Simulation summary

monoclinic HfO2 (P21/c), Lu on Hf's site next to Si on Hf's site, charge 0, spin 1/2, about C1 symmetry, nucleus: Hf with 7 O at 2.05 to 2.23 Å, 2.16 Å from the atom with the most spin by PBEsol on HSE06 geometries (remark: a lower, rearranged state exists; the isotropic part lacks core polarization) → ¹⁷⁷Hf Fermi contact hyperfine interaction -8.27 MHz, dipolar ¹⁷⁷Hf hyperfine coupling constant T (A∥ = a_iso + 2T) -0.38 MHz
zircon-type hafnium silicate, B_Si–N_O pair, charge +3, spin 1/2, about C1 symmetry, nucleus: Hf with 8 O at 2.06 to 2.59 Å, 3.37 Å from the atom with the most spin by r2SCAN on HSE06 geometries (remark: the isotropic part lacks core polarization) → ¹⁷⁷Hf Fermi contact hyperfine interaction 12.7 MHz, dipolar ¹⁷⁷Hf hyperfine coupling constant T (A∥ = a_iso + 2T) 1.78 MHz